Calculated properties

r²SCAN gives Ti2Cu2GeSiAs2 (P-4m2) a 11 component of the elastic stiffness tensor in Voigt notation of 245 GPa, a 12 component of the elastic stiffness tensor in Voigt notation of 87.3 GPa, a 13 component of the elastic stiffness tensor in Voigt notation of 81.8 GPa, a 33 component of the elastic stiffness tensor in Voigt notation of 172 GPa, a 44 component of the elastic stiffness tensor in Voigt notation of 71.2 GPa and a 66 component of the elastic stiffness tensor in Voigt notation of 98.8 GPa.